First-principles data

PBEsol on rescaled r²SCAN geometries run on NiSi (Pnma), interstitial bromine (Br_i) diffusion, in its equilibrium configuration Br kicks out a host Si atom and occupies its site (remark: not checked against measurements; the small cell strains the interstitial, raising its energy; the small cell strains the saddle, raising its energy; reaching this path from the most stable site may cost more) finished: migration energy E_m along [010] excluding zero-point energy = 2.06 eV, migration energy E_m along [010] including r2SCAN ZPE = 2.06 eV